{"compound": "baddeleyite-type HfO₂", "system": "nearest-neighbor Al_Hf–Sc_Hf pair, charge -1, spin 1/2, about C1 symmetry, nucleus: Hf with 7 O at 2.03 to 2.29 Å, 2.12 Å from the atom with the most spin", "method": "HSE06 hybrid DFT", "remark": "this charge is never the stable one; the isotropic part lacks core polarization", "¹⁷⁷Hf principal hyperfine coupling constant (smallest in magnitude) [MHz]": -22.0, "¹⁷⁷Hf A-tensor eigenvalue of intermediate magnitude [MHz]": -23.7, "¹⁷⁷Hf principal hyperfine coupling constant (largest in magnitude) [MHz]": -24.7}
{"compound": "hafnium zirconium oxide (HfZrO₄)", "space_group": "No. 7", "system": "Co_Hf defect, polar orthorhombic phase, Hf and Zr in alternate (001) planes, charge -1, spin 2, about C1 symmetry, nucleus: Hf with 7 O at 2.02 to 2.31 Å, 3.7 Å from the atom with the most spin", "method": "HSE06 hybrid DFT", "remark": "hardly checked against measurements for such a metal; the isotropic part lacks core polarization", "¹⁷⁷Hf principal hyperfine coupling constant (smallest in magnitude) [MHz]": 1.69, "¹⁷⁷Hf A-tensor eigenvalue of intermediate magnitude [MHz]": 1.74, "¹⁷⁷Hf principal hyperfine coupling constant (largest in magnitude) [MHz]": 2.96}